DFT results

| Compound | System | Functional | Remark | Result |
|---|---|---|---|---|
| gas-phase reaction Co(MeCp)(cod) + H2 → CoH(cod) + MeCpH | cod: 1,5-cyclooctadiene | r2SCAN-D4//PBE0-D3(BJ) | not checked against measurements; a ground state's spin is unsure | ΔH_rxn at 298 K 249.0 kJ/mol |
| the gas-phase dissociative ionization e⁻ + Ni(CNMe) → Ni + CNMe⁺ + 2 e⁻ | CNMe: methyl isocyanide | r2SCAN-D4//ωB97X-D3(BJ) | not checked against measurements; the double hybrid and the other functionals disagree; an electronic state is unsure | 0 K thermochemical limit for the reaction 12.99 eV |
| gaseous PMe2(NCO) | name: (isocyanato)dimethylphosphine | ωB97M-V//ωB97X-D3(BJ) | - | P 3p character of the vertically ionized orbital 50 %; P 3s character of the vertically ionized orbital 13 %; N 2p character of the vertically ionized orbital 13 %; C 2p character of the vertically ionized orbital 9 %; H 1s character of the vertically ionized orbital 6 %; O 2p character of the vertically ionized orbital 6 % |
| low-density a-InGaZnO4 model with ρ = 5.53 g·cm⁻³ | O atom (bonded to 1 Ga and 3 Zn at 1.84 to 2.21 Å), quenched structure 5, no defects | DFT-r2SCAN | such values missed their lab check; a learned potential made the glass | ¹⁷O C_Q -4.47 MHz; quadrupolar asymmetry parameter η_Q 0.58 |